Simulation summary

At the r2SCAN+rVV10 level, orthorhombic silver thioarsenate (Pmn2_1, orthorhombic) shows a bulk modulus of 49 GPa.
According to DFT (r2SCAN), rhombohedral Sc3RhO6 (R-3, rhombohedral) has a bulk modulus of 194 GPa.
According to DFT (r2SCAN), cubic V2WCr (Fm-3m, cubic) has a bulk modulus of 167 GPa.
At the DFT (r2SCAN) level, tetragonal Ca2Pd4As3 (I-4m2, tetragonal) shows a bulk modulus of 98 GPa.